Q: What does HSE06 give for a neutral I-site vacancy in tetragonal Cs$_3$Au$_2$I (space group #123) (24-site supercell) (remark: doubtful)?
A: The total spin moment m$_s$ of the cell is 0.245 μ_B and the largest atomic spin magnetic moment is 0.002 μ_B.

Task: estimate the r2SCAN result for a Bi-on-S substitution in CuAu-type copper indium sulfide (1 out of 16).
Answer: total spin moment m$_s$ of the cell 1 μ_B and largest atomic spin magnetic moment 0.199 μ_B